Compound  Space group  System  Method  Remark  Formation energy [eV per atom]
BiIn2FeO6  R3  -  LDA  not the ground state; doubtful: it includes the strain energy of another functional's geometry  -1.56
CO2  P42/mnm  started as P42/mnm  MACE-MPA-0 (machine-learned potential)  doubtful: it includes the strain energy of another functional's geometry  -1.50
Zr4PtIn3  P4/mmm, no. 123  -  optPBE-vdW  -  -0.47
Hf3Zr3GeSi2  P-62m, no. 189  -  PET-OMat-S (machine-learned potential)  -  -0.62
Sn2CdHgS4  P2/m, no. 10  -  HSE06  doubtful: it includes the strain energy of another functional's geometry  -0.23
Sn4Ta4TeSe3  I4mm, no. 107  -  r2SCAN+D3(BJ)  -  -0.05
CuSnF6  P-31c, no. 163  -  PBEsol  -  -2.07
RhNiAl2  Fm-3m, no. 225  -  MACE-MPA-0 (machine-learned potential)  -  -0.83
WTiTe4  Cmm2, no. 35  -  rev-vdW-DF2  -  -0.28
Mg3La3Pt2Ni  P-62m, no. 189  -  OFR2  doubtful: it includes the strain energy of another functional's geometry  -0.70
Ti3NbCu3  R3m, no. 160  -  PBEsol  -  0.13
Ca3Cu7MgZn  R-3m, no. 166  ordered R-3m structure with 0% unlike-atom pairs  PET-OMat-S (machine-learned potential)  -  -0.13